Calculated properties

r2SCAN+U+rVV10 run on Cs2PbCoBr6 (space group C2/m) finished: Cs 5p orbital occupancy per atom = 6.0, occupied Cs 5p band centre relative to the VBM = -7.21 eV, Pb 6s orbital occupancy per atom = 2.0, occupied Pb 6s band centre relative to the VBM = -6.30 eV, Pb 6p orbital occupancy per atom = 1.5, Co 3d orbital occupancy per atom = 7.3
r²SCAN run on NiRhCuGe (space group F-43m) finished: Ge 4s orbital occupancy per atom = 1.4, DOS-weighted average of E − EF over occupied Ge 4s states = -10.24 eV, Ge 4p orbital occupancy per atom = 3.0, DOS-weighted average of E − EF over occupied Ge 4p states = -4.96 eV
r²SCAN run on Fr3AuSn4 (space group Pmmn) finished: Au 5d orbital occupancy per atom = 9.7, occupied Au 5d band centre relative to the VBM = -3.78 eV, Sn 5s orbital occupancy per atom = 1.6, occupied Sn 5s band centre relative to the VBM = -6.08 eV, Sn 5p orbital occupancy per atom = 2.9, occupied Sn 5p band centre relative to the VBM = -1.53 eV
r²SCAN run on CoNiZnGa (space group F-43m) finished: Co 3d orbital occupancy per atom = 8.0, DOS-weighted average of E − EF over occupied Co 3d states = -1.98 eV, Ni 3d orbital occupancy per atom = 9.0, DOS-weighted average of E − EF over occupied Ni 3d states = -2.00 eV, Zn 3d orbital occupancy per atom = 9.9, DOS-weighted average of E − EF over occupied Zn 3d states = -7.52 eV
r²SCAN run on ZrNb2Sn (space group Cmcm) finished: Zr 4d orbital occupancy per atom = 3.1, DOS-weighted average of E − EF over occupied Zr 4d states = -1.68 eV, Nb 4d orbital occupancy per atom = 4.2, DOS-weighted average of E − EF over occupied Nb 4d states = -1.81 eV, Sn 5s orbital occupancy per atom = 1.3, DOS-weighted average of E − EF over occupied Sn 5s states = -8.09 eV
r2SCAN+rVV10 run on C2H4N4O2S2 (space group P2_1/c) finished: N 2p orbital occupancy per atom = 3.7, occupied N 2p band centre relative to the VBM = -4.85 eV, S 3p orbital occupancy per atom = 2.6, occupied S 3p band centre relative to the VBM = -4.74 eV
r²SCAN run on Y2PdPt3In2 (space group P3m1) finished: In 5s orbital occupancy per atom = 1.2, DOS-weighted average of E − EF over occupied In 5s states = -6.21 eV, In 5p orbital occupancy per atom = 2.1, DOS-weighted average of E − EF over occupied In 5p states = -3.31 eV
r²SCAN run on Zr2Ir3In2 (space group R-3m) finished: Zr 4d orbital occupancy per atom = 2.9, DOS-weighted average of E − EF over occupied Zr 4d states = -3.26 eV, Ir 5d orbital occupancy per atom = 8.0, DOS-weighted average of E − EF over occupied Ir 5d states = -3.11 eV, In 5s orbital occupancy per atom = 1.1, DOS-weighted average of E − EF over occupied In 5s states = -6.55 eV
r²SCAN run on Ag2Zn3 (space group C2/m) finished: Ag 4d orbital occupancy per atom = 9.9, DOS-weighted average of E − EF over occupied Ag 4d states = -5.41 eV, Zn 3d orbital occupancy per atom = 10, DOS-weighted average of E − EF over occupied Zn 3d states = -7.93 eV
r2SCAN+U run on CsMn(CO3)2 (space group P-1) finished: O 2p orbital occupancy per atom = 4.8, occupied O 2p band centre relative to the VBM = -3.67 eV
r²SCAN run on Fe3Co4 (space group Cm) finished: Fe 3d orbital occupancy per atom = 6.7, DOS-weighted average of E − EF over occupied Fe 3d states = -3.09 eV, Co 3d orbital occupancy per atom = 7.7, DOS-weighted average of E − EF over occupied Co 3d states = -3.16 eV
r²SCAN run on Ni3Zn2Al8 (space group Cmmm) finished: Ni 3d orbital occupancy per atom = 8.9, DOS-weighted average of E − EF over occupied Ni 3d states = -2.56 eV, Zn 3d orbital occupancy per atom = 9.9, DOS-weighted average of E − EF over occupied Zn 3d states = -8.37 eV, Al 3p orbital occupancy per atom = 2.4, DOS-weighted average of E − EF over occupied Al 3p states = -3.97 eV